Calculated properties

molybdenum boride (MoB4) in No. 194 by PBEsol → density of states within about 0.2 eV of the Fermi level 0.131 states/eV per atom, shear modulus (Hill average) 222.6 GPa, Young's modulus (Hill average) 532.6 GPa, elastic constant C11 535.6 GPa, elastic constant C12 127.2 GPa, elastic constant C13 110.7 GPa
Pt4Cu in I4/m by LDA (VWN) → density of states within about 0.2 eV of the Fermi level 1.285 states/eV per atom
TiNbGaAl intermetallic in No. 47, under biaxial strain of +2% in the (100) plane, other dimensions fixed by HSE06 (remark: doubtful: the k-mesh, or the interpolation on it, may be too coarse) → density of states within about 0.2 eV of the Fermi level 0.427 states/eV per atom
MgRhZn intermetallic in No. 189 by PBEsol → density of states within about 0.2 eV of the Fermi level 0.354 states/eV per atom, shear modulus (Hill average) 25.71 GPa, Young's modulus (Hill average) 71.65 GPa, elastic constant C11 138.4 GPa, elastic constant C12 92.89 GPa, elastic constant C13 101.9 GPa
niobium molybdenum nitride (NbMoN2) in No. 26 by r²SCAN+D3(BJ)+SOC → density of states within about 0.2 eV of the Fermi level 0.394 states/eV per atom
Y2PtIn intermetallic in No. 123 by BEEF-vdW → density of states within about 0.2 eV of the Fermi level 0.654 states/eV per atom
V5Mo2 in R-3m by PBEsol (remark: doubtful) → density of states within about 0.2 eV of the Fermi level 1.216 states/eV per atom
titanium niobium gallium carbide (TiNb2GaC3) in No. 160 by OFR2 → density of states within about 0.2 eV of the Fermi level 0.652 states/eV per atom
TiNiCuAl intermetallic in No. 187 by vdW-DF3-opt1 → density of states within about 0.2 eV of the Fermi level 0.648 states/eV per atom
TiW2Pt2Al3 intermetallic in No. 99 by WC → density of states within about 0.2 eV of the Fermi level 0.483 states/eV per atom
magnesium neodymium platinum germanide (MgNdPtGe2) in No. 119 by HSE06 → density of states within about 0.2 eV of the Fermi level 0.183 states/eV per atom, spin polarisation near the Fermi level -7.45 %, largest spin moment on one atom 3.046 μB
PdAg intermetallic in No. 221 by rSCAN (remark: doubtful: the average over energy may be far from the value at the Fermi level itself, and can even change the other way) → density of states within about 0.2 eV of the Fermi level 0.451 states/eV per atom
TaAu2Al in P63/mmc, on the lattice of ZrAu2Al by rev-vdW-DF2 → density of states within about 0.2 eV of the Fermi level 0.548 states/eV per atom
L1₂-ordered AgPt3, +2% strain along the [110] axis, no transverse cell relaxation by optB88-vdW → density of states within about 0.2 eV of the Fermi level 1.000 states/eV per atom, mean Fermi velocity 3.890 10⁵ m/s, energy relative to the unstrained cell 5.524 meV/atom, uniaxial stress, positive in tension 5.103 GPa
In3SbTe2 in I4/mmm by r2SCAN → density of states within about 0.2 eV of the Fermi level 0.323 states/eV per atom
ZrHf2S4Te2 in No. 156 by rVV10 → density of states within about 0.2 eV of the Fermi level 0.270 states/eV per atom
molybdenum hydride (Mo2H) in No. 12 by HSEsol → density of states within about 0.2 eV of the Fermi level 0.502 states/eV per atom, mean Fermi velocity 6.577 10⁵ m/s
Hf3ZrC in Pm-3m by HSE06 (remark: doubtful) → density of states within about 0.2 eV of the Fermi level 0.917 states/eV per atom
Si5C3 in No. 160 by HSE12s → density of states within about 0.2 eV of the Fermi level 0.143 states/eV per atom
strontium ruthenium phosphide (SrRuP) in No. 129, -0.8% biaxial strain parallel to (001) by HSE06 → density of states within about 0.2 eV of the Fermi level 0.430 states/eV per atom, energy relative to the unstrained cell 2.042 meV/atom, mean in-plane stress, positive in tension -1.645 GPa
TaZrMo4 intermetallic in No. 216, at the lattice parameters of HfZrMo4 by EV93 → density of states within about 0.2 eV of the Fermi level 0.626 states/eV per atom
hafnium zirconium tantalum nitride (HfZrTa2N4) in No. 25 by vdW-DF3-opt2 → density of states within about 0.2 eV of the Fermi level 0.307 states/eV per atom
W2TiAl intermetallic in No. 131 by PBEsol → density of states within about 0.2 eV of the Fermi level 1.057 states/eV per atom, shear modulus (Hill average) 91.22 GPa, Young's modulus (Hill average) 239.7 GPa, elastic constant C11 412.6 GPa, elastic constant C12 113.3 GPa, elastic constant C13 134.9 GPa
TiGeSi in No. 65, at the lattice parameters of WGeSi by MS0 → density of states within about 0.2 eV of the Fermi level 0.759 states/eV per atom
C15 Cr2Ta, +1.5% biaxial strain parallel to (111) by HSE06 → density of states within about 0.2 eV of the Fermi level 0.535 states/eV per atom, energy relative to the unstrained cell 7.322 meV/atom, mean in-plane stress, positive in tension 5.757 GPa
AuInPd2 in P4/mmm by HSE06 → density of states within about 0.2 eV of the Fermi level 0.310 states/eV per atom, shear modulus (Hill average) 27.79 GPa, Young's modulus (Hill average) 78.31 GPa, elastic constant C11 149.9 GPa, elastic constant C12 144.0 GPa, elastic constant C13 137.2 GPa
TiHf2Se3Te3 in No. 156, at 2 gigapascals by r2SCAN → density of states within about 0.2 eV of the Fermi level 0.235 states/eV per atom
magnesium gold nitride (Mg3AuN) in No. 221 by r2SCAN → density of states within about 0.2 eV of the Fermi level 0.259 states/eV per atom, Drude plasma energy (mean over directions) 5.128 eV, resistivity times mean free path, ρλ (mean over directions) 15.34 10⁻¹⁶ Ω m²
RuPt2CuAl2 in P-4m2 by r2SCAN → density of states within about 0.2 eV of the Fermi level 0.605 states/eV per atom, Drude plasma energy (mean over directions) 2.938 eV, Drude plasma energy (in the basal plane) 3.297 eV, Drude plasma energy (along c) 2.040 eV, resistivity times mean free path, ρλ (mean over directions) 20.21 10⁻¹⁶ Ω m², resistivity times mean free path, ρλ (in the basal plane) 16.44 10⁻¹⁶ Ω m²
AuPdSn intermetallic in No. 216 by r2SCAN → density of states within about 0.2 eV of the Fermi level 0.459 states/eV per atom, mean Fermi velocity 9.641 10⁵ m/s
zirconium silicide (ZrSi2) in No. 181 by LDA (VWN) → density of states within about 0.2 eV of the Fermi level 0.467 states/eV per atom
MoAl5 intermetallic in No. 38 by SOGGA11 → density of states within about 0.2 eV of the Fermi level 0.473 states/eV per atom, Drude plasma energy (mean over directions) 5.571 eV, resistivity times mean free path, ρλ (mean over directions) 11.22 10⁻¹⁶ Ω m²